Computed values

- [MoO$_{4}$]²⁻(aq) + C$_{7}$H$_{6}$O$_{3}$(aq) ⇌ [MoO$_{3}$(C$_{7}$H$_{4}$O$_{3}$)(H$_{2}$O)]²⁻(aq), ligand, in any protonation state: salicylate: r2SCAN-D4/SMD//B3LYP-D4 with 12 explicit outer waters (remark: not checked against measurements, and ωB97M-V/SMD's mean absolute error on binding constants is 2.5 log units) base-10 logarithm of the equilibrium constant at 25 °C 2.0
- [Ge(HPO$_{4}$)(OH)$_{4}$]²⁻(aq) + H$_{3}$PO$_{4}$(aq) ⇌ [Ge(HPO$_{4}$)(H$_{2}$PO$_{4}$)(OH)$_{3}$(H$_{2}$O)]²⁻(aq), ligand, in any protonation state: phosphate: r2SCAN-D4/SMD//B3LYP-D4 with no outer waters (remark: not checked against measurements, and ωB97M-V/SMD's mean absolute error on binding constants is 9.3 log units) base-10 logarithm of the equilibrium constant at 25 °C 8.6